Computed values

[TASK] oxygen-vacancy–nitrogen complex near the interface of an amorphous HfO2 film on amorphous In3GaZn2O8, 0.5 Å into the amorphous In3GaZn2O8 from interface 2 (remark: one site in one model; a metastable level in HSE06; the glass itself may hold the carrier; includes a wider rearrangement of the stack; the same calculation in HSE06 missed its lab check): transition level above valence band of amorphous In3GaZn2O8 (+4/+3) = 0.84 eV
[TASK] oxygen interstitial close to the amorphous Al2O3/amorphous In3GaZn2O8 interface, 0.3 Å into the amorphous Al2O3 from interface 1, bonded to 3 Al at charge 0, bonded to 3 Al + 1 In at charge -2 (remark: one site in one model; a metastable level in HSE06; the defect moves or rebonds away from this site; its depth differs with its charge; the same calculation in HSE06 missed its lab check): transition level above valence band of amorphous In3GaZn2O8 (0/-1) = 0.78 eV, transition level above valence band of amorphous In3GaZn2O8 (-1/-2) = 0.40 eV